DFT results

formula & space group & functional & result \\
\hline
tetragonal Ga$_5$P$_3$Sb$_2$ & I$\bar{4}$m2, tetragonal & DFT-PBEsol & calculated lowest direct bandgap 0.270 eV \\
tetragonal Co-Pt-Cu compound CoPt$_2$Cu & P4/mmm, tetragonal & PBEsol+SOC & magnetic moment per atom 0.63 Bohr magnetons per atom \\